DFT results

When La2CaSb2 (space group P4/mbm) is calculated with r2SCAN+rVV10, the B0 is 54 GPa. When Cs3Au3As2 (space group R-3m) is calculated with r2SCAN+rVV10, the heat of formation is -0.59 eV/atom. When TiHfSb (space group I4/mmm) (spin-orbit: if heavy) is calculated with the bands' velocities (r2SCAN, with PBEsol's spin-orbit correction), the plasma frequency (r2SCAN, with any SOC correction) is 3.48 eV. When Sc2AsSe (space group P63/mmc) is calculated with r2SCAN, from the optical spectrum, the Drude plasma energy ħω_p is 3.60 eV. When the Sn3Sr9N2(01-12) surface (space group P-3m1) is calculated with r2SCAN, the work function φ is 2.28 eV. When Li7SbO6 (space group R3) is calculated with r2SCANh, the electronic part of the relative permittivity (εel) is 2.90, the min ω_opt(Γ) is 193 cm⁻¹ and the highest phonon frequency at Γ with the non-analytical term correction is 798 cm⁻¹. When InB3O6 (space group Pca21) (temperature: 300) is calculated with r2SCAN, the isotopically pure average lattice thermal conductivity at 300 K (r2SCAN, BTE) is 5.49 W/m-K, the four-phonon contribution to the total scattering rate of heat-carrying phonons at 300 K (BTE, r2SCAN) is 4.1 % and the phonon mean free path at 50% cumulative lattice thermal conductivity at 300 K (BTE, r2SCAN) is 14.4 nm. We ran Slack's formula on r2SCAN+U's elastic constants on CuHgMn2O6 (space group C2/m) and found that its phonon thermal conductivity at T = 300 K (Slack model) is 3.4 W/m-K.